Computed values

formula, symmetry, method, result, expt.
Sc5Lu6TlO18, P21/c, hybrid DFT (HSE06), D_calc 8.01 g/cm^3; E_compound − E_competing phases 69 meV atom⁻¹, -
Ba5CdPb3, P63/mcm, DFT (r2SCAN), D_calc 6.32 g/cm^3; E_compound − E_competing phases 98 meV atom⁻¹; cohesive energy Ec 2.79 eV per atom; density of states at the Fermi level 1.12 per eV per atom, -
AuKTe2, Pmmm, DFT (r2SCAN), D_calc 5.54 g/cm^3; E_compound − E_competing phases 55 meV atom⁻¹; cohesive energy Ec 2.76 eV per atom; density of states at the Fermi level 0.23 per eV per atom, -
Sn3TlAuK4, Cc, DFT (r2SCAN), D_calc 4.43 g/cm^3; E_compound − E_competing phases 66 meV atom⁻¹; cohesive energy Ec 2.39 eV per atom, -
SrCs2I6, P4/mnc, DFT-PBE, D_calc 3.27 g/cm^3; E_compound − E_competing phases 205 meV atom⁻¹; cohesive energy Ec 2.32 eV per atom, -
TlBa2CuO5, P4/mmm, DFT (r2SCAN), D_calc 7.49 g/cm^3; E_compound − E_competing phases 67 meV atom⁻¹; cohesive energy Ec 4.40 eV per atom; density of states at the Fermi level 0.38 per eV per atom, -
spinel Mn2CaO4, I41/amd, r2SCAN+U, D_calc 4.09 g/cm^3, "Mn2CaO4 (marokite, Pbcm): density 4.63 g/cm³ (calculated from X-ray cell)"
ReAgO4, I41/amd, DFT (r2SCAN), D_calc 6.26 g/cm^3; E_compound − E_competing phases 44 meV atom⁻¹; cohesive energy Ec 5.00 eV per atom, ReAgO4 (I41/a): density 7.05 g/cm³ (298 K)